Computed values

When NbSSe (P-3m1) is calculated with rev-vdW-DF2 (remark: doubtful), the DOS within ~0.4 eV of E_F is 0.709 states/eV per atom.
We ran optB88-vdW on the (100) surface of Pd2PtCo3O6 (C2/m) (19.0 Å film) and found that its E_vac − E_F is 5.50 eV.
We ran PBEsol on a (11-20) slab of CdPbSSe (R3m) (film 4.1 angstroms in thickness) and found that its mean nearest-neighbour distance is 2.571 Å, its z_max − z_min of the slab's atomic positions is 2.264 Å and its minimum nearest-neighbour distance is 2.507 Å.
When a neutral Hf vacancy in HfTiSi4 (Amm2) (30-atom cell) is calculated with PBEsol, the DOS within ~0.4 eV of E_F is 0.263 states/eV per atom.
We ran HSE06@PBE on a 2D sheet of ordered W0.5Mo0.5S2 (Pm) (1 monolayer) and found that its conduction band minimum below the vacuum level is 3.62 eV.
When As2Se3 (phase not stated) is measured, the electron mass is 0.36 m_e. When As2Se3 (P21/c) is calculated with r2SCAN (remark: doubtful: the k-points may have missed a band edge, or a crossing of bands), the electron effective mass is 0.53 m_e.
When a (11-20) slab of anti-CdCl2-type Cs2O (film 4.1 angstroms in thickness) is calculated with PBE, the ionization potential is 2.06 eV.
When D022 VAl3 is calculated with PBE, the V/N is 14.8 A^3/atom.
When gold at the cadmium position (Au_Cd) in defect chalcopyrite CdAl2Te4 (sublattice concentration 1/5) is calculated with PBE, the cell length a is 6.280 Å, the c-axis length is 11.82 Å, the average distance from the dopant site to its 4 nearest neighbors is 2.770 Å and the relative change in volume per atom is -0.761 %.
We ran HSE03 on N substituting for Ge in SiGe (Pnma) (1 in 16) and found that its theoretical energy gap between occupied and unoccupied states is 0.000 eV.
We ran r2SCAN+rVV10 on ZrSnS2Se2 (Cm) and found that its DOS within ~0.2 eV of E_F is 0.118 states/eV per atom.
We ran PBE on InGaO3 (R-3) and found that its cell length a is 5.298 Å and its c-axis length is 14.30 Å.